SevenNet-l3i5 (machine-learned potential) run on ordered Cs1.5Rb1.5OBr (space group Fmmm), under biaxial strain of +1.5% in the (001) plane finished: volume = 38.7 Å³/atom
LAK run on ordered Hf0.5Zr0.5O2 (space group Pc) (remark: doubtful: it includes the strain energy of another functional's geometry) finished: heat of formation = -3.89 eV per atom
EAM (force field) run on AuCuAl4 (space group Cccm) finished: volume = 17.3 Å³/atom
DFT-PBEsol run on AgCo (space group R-3m) finished: magnetic moment per atom = 0.84 μB per atom
PET-OMat-S (machine-learned potential) run on HfNi2Si2 (space group I4/mmm), under biaxial strain of -1.6% in the (001) plane finished: volume = 13.4 Å³/atom
DFT-PBEsol run on Zr4WC5 (space group R-3m) (remark: doubtful: it includes the strain energy of another functional's geometry) finished: heat of formation = -0.77 eV per atom
DFT-PBEsol run on Al4CoNi3 (space group R-3m) finished: volume = 11.6 Å³/atom
hybrid DFT (HSE06) run on tetragonal BaO3Ti (space group P4mm), [001] axis strained by +1%, remaining dimensions unchanged finished: theoretical band gap E_g = 3.30 eV; vs measured: unstrained BaO3Ti (tetragonal, P4mm): band gap 3.3 eV
DFT-PBEsol run on CFe2In2Se (space group P4mm), under biaxial strain of -0.8% in the (001) plane finished: volume = 17.2 Å³/atom
HSEsol run on GeO4Ti (space group P2_1) finished: theoretical lowest direct bandgap = 6.093 eV
DFT-PBE run on Cu5In3O4 (space group C2), under biaxial strain of +2.25% in the (100) plane finished: largest Cu–ligand distance in the first coordination shell = 1.863 angstrom, strain along the (100) plane normal = -3.081 %
DFT (r2SCAN) run on AuLiSb (space group P4/nmm), under biaxial strain of -3% in the (100) plane finished: volume = 21.5 Å³/atom
WC run on ilmenite-type ZnSiO3 (space group R-3) finished: heat of formation = -2.39 eV per atom; vs measured: ZnSiO3 (phase not stated): formation enthalpy -1262 kJ/mol
DFT (r2SCAN) run on ordered Ge0.75Sn0.25 (space group P-3m1) finished: volume = 25.8 Å³/atom
DFT-PBEsol run on ordered K0.5Na0.5AlTe2 (space group I422) finished: heat of formation = -0.70 eV per atom
MACE-MPA-0 (machine-learned potential) run on B1 BiY finished: volume = 32.0 Å³/atom